Calculated properties

HISS+SOC run on AlHfNbO6(100) surface [P4_2nm], d_slab = 7.0 Å finished: electron affinity = 4.38 eV